Computed values

Crystal  Symmetry  System  Functional  Remark  Result  expt.
K2PbSnBi2  P3m1  -  PET-OMat-S (machine-learned potential)  -  volume 41.0 Å³/atom  -
monoclinic MgY4Se7  No. 8  +3% [010] uniaxial strain, lateral dimensions fixed  r2SCAN  doubtful: this method may have relaxed the cell to another structure than the given one  lowest optical phonon at the zone centre (negative if imaginary) 35.79 cm⁻¹; mean electronic relative permittivity 7.079  -
rhombohedral Ag2PbSnCl6  No. 146  -  r2SCAN  without LO-TO splitting  top optical phonon 229 cm-1  -
InAlPSb  Pmm2  -  HSE06  -  theoretical smallest direct gap 0.938 eV  -
cubic W3In  No. 223  -  MACE-MPA-0 (machine-learned potential)  -  volume 16.8 Å³/atom  -
orthorhombic MgZn2Al3  No. 65  using the MgZn2Ga3 cell parameters  HSE06  -  density of states within about 0.2 eV of the Fermi level 0.319 states/eV per atom  -
rhombohedral Cd3HgTe4  No. 160  -  GW (G₀W₀@HSE06)  -  theoretical smallest direct gap 1.055 eV  Cd0.75Hg0.25Te (alloy, F-43m): optical gap = 1.15 eV (film, electrodeposited as x = 0.72, annealed at 300 C with Hg loss, optical absorption)
CoPt3Si8  Pm-3m  -  r2SCAN  -  volume 15.0 Å³/atom  -
BaCaN12  Pm  -  r2SCAN  doubtful  energy of formation -0.18 eV/atom  -
tetragonal NaMgSb  No. 129  -  r2SCAN  -  energy of formation -0.66 eV/atom  -
pyroxene-type BiGaO3  -  biaxial ε∥ = -0.75%, (010) plane  PBEsol  without LO-TO splitting  top optical phonon 708 cm-1  -
triclinic CaBO3  No. 1  -  MACE-MPA-0 (machine-learned potential)  without LO-TO splitting  top optical phonon 1401 cm-1  -
Na2CaCl4  Cmmm  -  WC  -  volume 26.2 Å³/atom  -
tetragonal Ag3Au2Zn  No. 123  -  PET-OMAD-S (machine-learned potential)  without LO-TO splitting  top optical phonon 167 cm-1  -
Pb4SnS5  R-3m  -  PET-OMAD-S (machine-learned potential)  -  volume 25.3 Å³/atom  -
hexagonal RbLiSe  No. 187  -  WC  -  theoretical smallest direct gap 2.064 eV  -
triclinic RbPCl3F  No. 1  -  HSE06  -  theoretical band gap 4.98 eV  -
LiNbO3-type ZnSnO3  R3c  -  PBEsol+D3(BJ)  -  volume 11.1 Å³/atom  -
Pb3SnSe4  R-3m  -2% biaxial strain in the (0001) plane  r2SCAN  -  lattice constant a 4.253 Å; lattice constant c 43.42 Å; density 7.734 g/cm³; mean distance to the nearest neighbour 3.040 Å; shortest distance from Sn to its first shell of neighbours 3.002 Å; longest distance from Sn to its first shell of neighbours 3.002 Å  -
Mo2InSn3  Fmm2  -  r2SCAN  -  density 8.766 g/cm³; mean distance to the nearest neighbour 2.830 Å; lattice constant a 5.372 Å; lattice constant b 9.714 Å; lattice constant c 9.625 Å; mean distance from the In site to its 15 nearest neighbours 3.296 Å  -
SrAsH  P21/m  -  PBEsol+SOC  -  elastic Debye temperature 273.2 K  -
tetragonal B5N2P2As  No. 119  -  optB88-vdW  -  mean electron mass 0.29 m_e  -
tetragonal Zn4SSe3  No. 115  -  PET-MAD-S 1.6 (machine-learned potential)  -  mean lattice thermal conductivity at 300 K 16.52 W/(m K); lattice thermal conductivity across the c axis at 300 K 17.30 W/(m K); lattice thermal conductivity along the c axis at 300 K 14.97 W/(m K); mean lattice thermal conductivity at 300 K with a single isotope of each element 17.31 W/(m K)  -
hexagonal ZrPtAl  No. 189  -  HSE12s  -  theoretical band gap 0.00 eV  -